Q: What does r²SCAN give for BiO12Ra2Sb3 (space group C2, #5)?
A: The mixing energy relative to RaBi2O6 and RaSb2O6 in the P-31m structure is 3.094 meV atom⁻¹.